Calculations on the gas-phase dissociative ionization e⁻ + SiH3(dmp) → SiH3⁺ + dmp + 2 e⁻ (dmp: 3-dimethylaminopropyl) with CCSD(T)//ωB97X-D3(BJ) (remark: not checked against measurements) yield a 0 K thermochemical threshold energy of 11.75 eV.
Calculations on the electron-induced dipolar dissociation of gaseous PH(NH2) into PH⁺ and NH2⁻ with CCSD(T)//ωB97X-D3(BJ) (remark: not checked against measurements; a structure keeps a stray imaginary mode) yield a 0 K thermochemical threshold energy of 12.63 eV.
With PBE0-D3(BJ)//ωB97X-D3(BJ), we obtain for the gas-phase dissociative electron attachment e⁻ + SiCl2(SMe2) → SiCl2⁻ + Me2S (remark: not checked against measurements) a 0 K thermochemical threshold energy of -0.42 eV.
With PBE0-D3(BJ)//ωB97X-D3(BJ), we obtain for the gas-phase dissociative electron attachment e⁻ + CuCp(PMe3) → Cu(PMe3)⁻ (as loosely held pieces) + Cp (remark: not checked against measurements) a 0 K thermochemical threshold energy of 3.06 eV.
With r²SCAN-D4//ωB97X-D3(BJ), we obtain for the gas-phase ion-pair formation e⁻ + GaMe(OSiMe3) → GaMe⁺ + OSiMe3⁻ + e⁻ (remark: not checked against measurements) a 0 K thermochemical threshold energy of 8.10 eV.
Calculations on the gas-phase dissociative ionization e⁻ + Ni(CO)3(py) → Ni(CO)3 + pyridine⁺ + 2 e⁻ (py: pyridine) with r²SCAN-D4//ωB97X-D3(BJ) (remark: not checked against measurements; the double hybrid and the other functionals disagree) yield a 0 K thermochemical threshold energy of 9.77 eV.
With PBE0-D3(BJ)//ωB97X-D3(BJ), we obtain for the gas-phase ion-pair formation e⁻ + ZrCp(NMe2)2 → Zr(NMe2)2⁺ + Cp⁻ + e⁻ (remark: not checked against measurements) a 0 K thermochemical threshold energy of 8.07 eV.
With PBE0-D3(BJ)//ωB97X-D3(BJ), we obtain for the gas-phase EI fragmentation pathway MoCl3Br2 + e⁻ → MoCl2Br2 + Cl⁺ + 2e⁻ (remark: not checked against measurements) a 0 K thermochemical threshold energy of 14.83 eV.
With B2GP-PLYP-D3(BJ)//ωB97X-D3(BJ), we obtain for the gas-phase dissociative ionization e⁻ + MgI → Mg⁺ + I + 2 e⁻ (remark: not checked against measurements) a 0 K thermochemical threshold energy of 9.53 eV.
With PBE0-D3(BJ)//ωB97X-D3(BJ), we obtain for the gas-phase ion-pair formation e⁻ + Ga(SiMe3)Cl2 → Ga(SiMe3)Cl⁺ (rearranged) + Cl⁻ + e⁻ (remark: not checked against measurements) a 0 K thermochemical threshold energy of 6.23 eV.
With CCSD(T)//ωB97X-D3(BJ), we obtain for the dipolar dissociation (DD) channel e⁻ + GeBr3I → I⁻ + [GeBr3]⁺ + e⁻ (gas phase) (remark: not checked against measurements) a 0 K thermochemical threshold energy of 7.53 eV.
With r²SCAN-D4//ωB97X-D3(BJ), we obtain for the gas-phase dissociative ionization e⁻ + BMe2(iPr) → BMe2⁺ + iPr + 2 e⁻ (remark: not checked against measurements) a 0 K thermochemical threshold energy of 9.78 eV.